When the dipolar dissociation (DD) channel e⁻ + CF3CH2CHF2 → F⁻ + [CF3CH2CHF]⁺ + e⁻ (gas phase) (parent molecule: 1,1,1,3,3-pentafluoropropane) is calculated with PBE0-D3(BJ)//ωB97X-D3(BJ) (remark: not checked against measurements), the thermochemical threshold energy at 0 K is 10.24 eV.